Computed values

| formula | system | theory | remark | ¹⁷O C_Q [MHz] | quadrupolar asymmetry parameter ηQ |
|---|---|---|---|---|---|
| low-density amorphous structure of InGaZnO4 at 4.75 grams per cubic centimetre | O atom (of a hydroxyl; neighbours Zn at 2.02 Å (which has 4 O), Zn at 2.16 Å (5 O), In at 2.31 Å (3 O); H at 0.966 Å; 0.97 Å from the defect) at interstitial H (charge -1; as a hydroxyl; nearest metals Zn at 2.6 Å, Zn at 2.6 Å, In at 2.7 Å, Ga at 2.8 Å and Ga at 3.1 Å) | LAK on r²SCAN geometries | such values missed their lab check; a learned potential made the glass; metals trap two of the electrons, and in HSE06 such forms are almost never as stable as charge +1 | -6.88 | 0.66 |